Computed values

- V2Mo3O14 [#5]: r2SCAN+rVV10 incompressibility 34 GPa
- Sr2Ge [#225]: r²SCAN incompressibility 30 GPa
- Ta6O7 [#225]: r²SCAN incompressibility 267 GPa
- NbNCl [#59]: r²SCAN incompressibility 40 GPa